- Mg2SnPb3As4 (space group Pm): r2SCAN B0 36 GPa
- Co2Cu5Ni (space group P2/m): EAM (force field) B0 130 GPa